FeCoNi, thin (001)-oriented layer, thickness: approx. 12 Å, indexing: ordered cell, substitution: Pd for outermost Fe by BLYP → mean density of states in a window of roughly ±0.2 eV centred on EF 1.046 states/eV per atom, spin polarization near EF -71.83 %, largest local spin magnetic moment μ_spin 2.756 Bohr magnetons
IrCuAl2(110) slab [Cmme, no. 67], 8.7 Å thick layer by PBE+rVV10L (remark: doubtful: it includes the strain energy of another functional's geometry) → surface energy per unit area 1.9 J/m^2